First-principles data

In experiments on AgGaTe2 (I-42d), the density is 6.08 g/cm³ (chalcopyrite, 298 K) and the cohesive energy is 2.81 eV per atom (heat of atomization). At the r2SCAN+rVV10 level, chalcopyrite silver gallium telluride shows a calculated density of 5.96 g cm⁻³, a decomposition energy ΔE$_d$ (compound minus competing phases) of -25 meV atom⁻¹ and an E$_{coh}$ of 3.10 eV atom⁻¹.
At the r2SCAN+U level, rhombohedral CrMoF$_6$ [R$\bar{3}$, No. 148] shows a calculated density of 4.23 g cm⁻³ and a decomposition energy ΔE$_d$ (compound minus competing phases) of -6 meV atom⁻¹.
Measurements on H2S (phase not stated) find a density of 1.12 g/cm³ (187.6 K, solid at melting point). According to r2SCAN+D4, orthorhombic hydrogen sulfide (H$_2$S) [Pbcm, No. 57] has a calculated density of 1.31 g cm⁻³ and a decomposition energy ΔE$_d$ (compound minus competing phases) of -67 meV atom⁻¹.
At the PBEsol+DMFT at 600 K with a fixed double counting, paramagnetic level, tetragonal Al$_8$Mn$_4$Y [I4/mmm] shows a band gap of the paramagnetic state from DMFT of 0.0 eV, a DMFT mass renormalization of 3.45, a Sommerfeld coefficient γ per formula unit from DMFT of 76.6 mJ/(mol K²), a largest unscreened (instantaneous) local moment along one axis within DMFT of 2.58 μ_B and a largest long-time local moment (z component, paramagnetic DMFT) of 1.84 μ_B.
According to a learned potential, at 300 K with vibrations, on a structure that the potential relaxed and DFT didn't, tetragonal digallium pentatelluride (Ga$_2$Te$_5$) [I4/m, No. 87] has a volume at room temperature from a machine-learned potential including vibrational effects of 30.71 Å^3/atom.
At the DFT (r2SCAN) level, monoclinic KNa$_3$WO$_5$ [C2/m, No. 12] shows a formation energy per atom of -2.18 eV atom⁻¹.
According to DFT (r2SCAN), Sc5Si2Te2 [Cmce] has a net spin moment of 0.22 μB per atom.
At the DFT (r2SCAN) level, monoclinic Ag$_2$NiF$_4$ [P2$_1$/c, No. 14] shows a formation energy per atom of -1.63 eV atom⁻¹.